Calculated properties

cubic GaAs, defect pair of nitrogen replacing arsenic and a gallium monovacancy, charge -2, spin 1/2, about C1 symmetry, nucleus: As with 4 Ga at 2.45 to 2.50 Å, 4.16 Å from the atom with the most spin by HSE06 (remark: the isotropic part lacks core polarization; in a test radical the isotropic part was over 25% off the all-electron value) -> smallest-magnitude principal value of the ⁷⁵As hyperfine tensor 6.63 MHz, ⁷⁵As A-tensor principal value (second largest in magnitude) 7.66 MHz, arsenic-75 hyperfine tensor eigenvalue with the largest absolute value 57.2 MHz